Computed values

With SevenNet-0 (machine-learned potential), we obtain for AuAlSe2 (P2/c) a θD from elastic constants of 185.7 K.

With DFT-PBEsol, we obtain for LaHf2Cu3In6 (#12) a θD from elastic constants of 265.1 K.

Calculations on RaMgPH (#156) with DFT-PBEsol yield a θD from elastic constants of 265.4 K.

With DFT-HSE06, we obtain for Zr5Al (#65) a θD from elastic constants of 316.3 K.

Calculations on alpha-elemental thallium with DFT-PBEsol yield a θD from elastic constants of 80.60 K. When it is measured, the Debye temperature is 78.5 K (low-temperature value).

With DFT-PBEsol, we obtain for Pb2SnF8 (#12) a θD from elastic constants of 204.7 K.

Calculations on HfMo3C4 (#65) with DFT-PBEsol yield a θD from elastic constants of 656.4 K.

Calculations on aluminium diboride (AlB2) (#191) with DFT-PBEsol yield a θD from elastic constants of 1052 K.

Calculations on YSi2NbO8 (I-4m2) with DFT-PBEsol yield a θD from elastic constants of 678.2 K.

Calculations on InPbSb2 (R-3m) with DFT-HSE06 yield a θD from elastic constants of 176.8 K.

With DFT-r2SCAN, we obtain for scandium sesquitelluride (Sc2Te3) (#167) a θD from elastic constants of 239.3 K.

With DFT-PBEsol, we obtain for In2Ga4PAs5 (Pmm2) a θD from elastic constants of 306.5 K.